near-interface Si dangling bond backed by three O, SiO2 on Si0.75Ge0.25(110) strained to Si, 4.3 Å into the amorphous SiO2 from interface 2, total charge 0, reaction: Si• + NH3 → Si-NH2 + H by HISS + transition-state theory with a kT/h prefactor (remark: one path at one site in one model; the bonds that change differ from those named; an end point may not be fully relaxed; the products have a lower arrangement; not checked against measurements) -> log10(k_reverse [s⁻¹]) at 125 °C, incl. ZPE 5.8, log10(k_reverse [s⁻¹]) at 400 °C, incl. ZPE 8.9
W(110) with its terrace covered by 3.5 F per nm², etch step *WOF3 + *F → WOF4(g) (the W is an adatom, and takes F from the terrace), A = 1.13 nm² per surface cell by rev-vdW-DF2//r²SCAN+rVV10 (remark: not checked against measurements) -> energy of reaction with the products at infinite separation 3.72 eV, energy change of the surface reaction up to the adsorbed products, without desorption 0.73 eV, desorption energy (E_des) of the gas-phase product 2.99 eV
α-quartz SiO2(0001) surface at a geminal hydroxyl coverage of 9.7 nm⁻², surface O atom (bonded to Si; accepting an H bond from N, accepting an H bond from O; 0.1 Å below the adsorbate-free surface's top heavy atom) beside reacted Sn(NMe2)4 (turned into C8H26N4Sn (with H2 from the slab, on O)), surface coverage 0.70 nm⁻² by r²SCAN ΔSCF on r²SCAN+rVV10 geometries (remark: its lab check passed, but had no case like this; other products may be lower) -> O 1s XPS binding energy referred to the vacuum level of the surface before adsorption and calibrated to a single measured peak 535.60 eV, O 1s CLS relative to the substrate component -2.40 eV, initial-state O 1s chemical shift referenced to the substrate signal -1.96 eV, O 1s final-state shift vs. the substrate line -0.44 eV
Si(100)-(2×1) surface with all dimers doubly occupied by Br (one per dimer atom), recoil ejection of Br from the surface, primary knock-on atom Br in the topmost position, 1 Br–Si bond to the slab, directed along the normal toward vacuum, 1.18 nm² cell, 0 K by r2SCAN meta-GGA -> Br–Si distance (bond to the surface, before recoil) 2.22 Å, pre-recoil Bader charge Q_B of the Br that receives the kick -0.65 e
monoclinic hafnium oxide, nearest-neighbor V_O–V_Hf pair, lowest formation energy configuration for each q by r2SCAN meta-GGA (remark: the supercell may bias an open shell's anisotropy; not checked against measurements) -> min eig(P_ij), elastic dipole tensor, q = -3, E_F − E_VBM = 0 (positive for expansion) 1.7 eV, middle principal elastic dipole moment at charge -3, Fermi level at VBM (sign convention: positive expands the crystal) 4.9 eV, largest principal value of the elastic dipole tensor in charge state -3 with the Fermi level at the VBM (positive for lattice expansion) 16.6 eV
O vacancy with 2 added H atoms near the amorphous Al2O3/amorphous InGa3Zn2O8 interface, d_int = 5.2 Å (in a-Al2O3, from interface #1) by HSE06 hybrid DFT (remark: one site in one model; the passivant doesn't stay bonded at the defect) -> net spin moment of the cell at charge +3 1 μ_B, maximum on-site spin moment from Hirshfeld partitioning, on Al, charge state +3 0.29 μ_B
gas-phase reaction HfCl3(NHiPr) → HfCl3 + NHiPr by a collision-limit estimate on r²SCAN-D4//PBE0-D3(BJ) (remark: not checked against measurements) -> log10 of the upper limit to the high-pressure-limit rate constant (s⁻¹) at 200 °C -25.8, log10 of the upper limit to the high-pressure-limit rate constant (s⁻¹) at 300 °C -17.8, log10 of the upper limit to the high-pressure-limit rate constant (s⁻¹) at 400 °C -12.2
amorphous In-Ga-Zn oxide (In:Ga:Zn = 4:1:1), In atom (bonded to 4 O; 1.74 Å from the defect) at an O vacancy holding one H (charge -1; as H on metal; the missing O was bonded to 4 In; nearest metals Ga at 1.7 Å, In at 1.7 Å, In at 1.8 Å, In at 3.2 Å and Zn at 3.6 Å) by r2SCAN meta-GGA (remark: such values missed their lab check, which had only other elements; a learned potential made the glass; it may ionize in a larger cell; metals trap two of the electrons, and in HSE06 such forms are almost never as stable as charge +1) -> C_Q (e²qQ/h) of ¹¹⁵In -140 MHz, electric field gradient asymmetry parameter 0.26
Be-doped GaN (P63mc, 6.25% of Ga sites substituted, 2.7×10²¹ cm⁻³), neutral dopants arranged periodically, fixed undoped r2SCAN cell, without spin-orbit interaction by LAK on r²SCAN geometries (remark: the same calculation in HSE06 missed its lab check) -> calculated energy gap change of the dopant-free host with an equal number of holes in a homogeneous neutralizing background 0.060 eV, blue shift of the absorption edge of the undoped host at the same hole concentration in jellium 0.537 eV, Drude effective mass of the pure host with as many valence-band holes on a homogeneous negative background 1.47 m0, unscreened free-carrier plasma energy of the dopant-free host under p-type jellium doping to the same carrier concentration 1.61 eV
gas-phase dissociation Pd(allyl)H⁺ (rearranged) → Pd(allyl)⁺ + H by ωB97M-V//ωB97X-D3(BJ) (remark: not checked against measurements; unsure, as CCSD(T) disagrees) -> energy of dissociation at 0 K 2.39 eV
the reaction MoO2(NH2)* → MoO2* + NH2* on Mo/N-terminated β-Mo2N(001) by harmonic transition-state theory on optB88-vdW//rev-vdW-DF2 (remark: the same calculation in rev-vdW-DF2 missed its lab check on barriers) -> lg(k_fwd/s⁻¹) at 200 °C 6.6, lg(k_fwd/s⁻¹) at 300 °C 7.8, lg(k_fwd/s⁻¹) at 400 °C 8.6, log10 k_b (s⁻¹ per site, unit coverages) at 300 °C 7.6
gaseous HfF4(NHMe2), name: (dimethylamine)tetrafluorohafnium by binary-encounter-Bethe (BEB) theory on Hartree-Fock orbitals with an ωB97M-V threshold (remark: not checked against measurements; Hartree-Fock's electronic state may differ from DFT's) -> peak total electron-impact ionisation cross-section 13.8 Å², electron ionization (EI) cross-section peak energy 102 eV
cobalt disilicide (CoSi2) (Fm-3m), slip along [100] on the (001) plane, interplanar spacing at the slip plane 1.30 Å, 2% biaxial tensile strain in the slip plane by LDA on r²SCAN geometries (remark: not checked against measurements) -> unstable stacking-fault energy, also relaxed sideways 1821 mJ/m²
wurtzite ZnO:Al with 8.33% cation-site substitution and 4.17% of cation sites vacant for charge compensation, zero stress, one Zn42Al4O48 special quasirandom structure (SQS) by DFT-LDA (remark: not checked against measurements) -> open-circuit longitudinal sound velocity along the c axis 6.42 km/s
a-Al2O3 (7.2 OH/nm²), reaction [C2H3O2]* + Mo(PhEt)2 → [C2H3O2]Mo(PhEt)* + PhEt (Mo(PhEt)2 = bis(ethylbenzene)molybdenum) at a full inhibitor layer of acetic acid (bound by AcOH + OH* → C2H3O2* + H2O; 5.4 per nm²), less one molecule per cell,, slab cell with a surface area of 1.11 nm² by rev-vdW-DF2//r²SCAN+rVV10 (remark: not checked against measurements; a higher saddle may lie on the way; an unconfirmed saddle; one patch of a glass that a learned potential made; the reference layer relaxed to a lower form; the slab has a lower form) -> transition-state energy relative to the separated reactants 0.92 eV, activation energy from the adsorbed state 1.49 eV
Janus WSSe monolayer (S-W-Se, Se facing up) on a single MoSe2 layer in AbA CbC registry, stacking listed bottom to top, anions in uppercase, layers strained to a common in-plane lattice constant by r²SCAN+rVV10 (remark: not checked against measurements) -> stacking energy relative to AbA BaB 16.36 meV per unit cell, interlayer distance between facing atomic planes 3.242 Å, electrostatic potential difference (vacuum above minus vacuum below) 657.9 mV, in-plane rigid-layer mode frequency 12.6 1/cm, out-of-plane rigid-layer mode frequency 26.0 1/cm, electron transfer from the bottom layer to the top layer 1.61 ×10¹² cm⁻²
ScAl (Pm-3m), interstitial F, under 1 bar each of HF and H2, if no compound forms by PBEsol on rescaled r²SCAN geometries (remark: not checked against measurements; beyond the dilute limit, so only a formal value) -> log₁₀ solubility of F (F/host atomic ratio) at 100 °C -1.4
gallium phosphide (GaP), nearest-neighbor O_P–N_P pair, lowest formation energy configuration for each q by HSE06 hybrid DFT (remark: not checked against measurements) -> min eig(P_ij), elastic dipole tensor, q = -1, E_F − E_VBM = 0 (positive for expansion) -27.2 eV, middle principal elastic dipole moment at charge -1, Fermi level at VBM (sign convention: positive expands the crystal) -22.4 eV, largest principal value of the elastic dipole tensor in charge state -1 with the Fermi level at the VBM (positive for lattice expansion) -9.5 eV
gaseous CClBrI2⁺, doublet, rearranged, cation of: bromochlorodiiodomethane by ωB97X-D3(BJ) -> Hirshfeld atomic charge of C -0.05 e, Hirshfeld atomic charge of Cl 0.10 e, Hirshfeld atomic charge of Br 0.13 e, Hirshfeld charge per I atom 0.41 e, unpaired spin population on carbon from Hirshfeld analysis 0.03, unpaired spin population on chlorine from Hirshfeld analysis 0.00
a-Si3N4 with 4.3 NH2/nm² and 4.3 NH/nm², bis(cyclopentadienyl)dihydridomolybdenum adsorbed on a full inhibitor layer of acetylacetone (enol) (bound by Hacac + NH2* → C5H7O2* + NH3; 3.4 per nm²), less one molecule per cell,, slab cell with a surface area of 1.16 nm² by transition-state theory on HSE06-D3(BJ)//r²SCAN+rVV10 (remark: not checked against measurements; one patch of a glass that a learned potential made; the slab has a lower form; with estimated vibrations) -> Arrhenius activation energy for molecular desorption (250 °C) 0.66 eV, base-10 logarithm of the rate constant for desorption of the intact molecule in s⁻¹ at 150 °C 9.2, base-10 logarithm of the rate constant for desorption of the intact molecule in s⁻¹ at 250 °C 10.7, base-10 logarithm of the rate constant for desorption of the intact molecule in s⁻¹ at 350 °C 11.7
zinc-blende silicon carbide, N_C center, using elemental reference phases for the atomic chemical potentials by HSE06 hybrid DFT (remark: not checked against measurements) -> defect formation energy E^f for a mid-gap Fermi level -1.59 eV, equilibrium charge state for a mid-gap Fermi level 1 e, charge-state +1 formation energy (E_F at the VB maximum) -2.71 eV
initially bare Al(110), after adsorbing 4.4 O per nm², 0.90 nm² cell by rev-vdW-DF2//r²SCAN+rVV10 (remark: a rebuilt layer, which a real surface needn't reach; r2SCAN+rVV10 missed its lab check on level shifts) -> WF 4.28 eV, work function change relative to the unmodified surface 0.02 eV
boron-doped amorphous silica (4 B per 15 Si, Si30B8O72 supercell), reaction B-O + NH3 → B-NH2 + H-O of one molecule with one B-O bond, at one 1.37 Å bond picked for a low product, with the attacked B bonded to 3 O, and the leaving O to 2 B at an angle of 130° to the bond, at the transition state by r²SCAN+rVV10 (remark: the glass is a bond-switching model) -> wavenumber of the imaginary mode with the remaining glass immobilised 623 1/cm, leaving-group distance d(B–O_lg) at the attacked B 2.17 Å, distance of the molecule's nitrogen atom from the attacked boron atom 1.54 Å, separation between the incoming molecule's N and the transferred H 1.15 Å, O···H distance (leaving atom to transferred atom) 1.38 Å
gas-phase reaction HfCl4 + HOSiH2OSiH2OH → Hf(OSiH2OSiH2OH)Cl3 + HCl, second reactant: a molecular model of a pair of neighbouring silanols; surface modeled: silica by CCSD(T)//ωB97X-D3(BJ) (remark: not checked against measurements; the new group bends back onto the metal, which a surface may not allow) -> H(products) − H(reactants) at 298 K -62.1 kJ mol⁻¹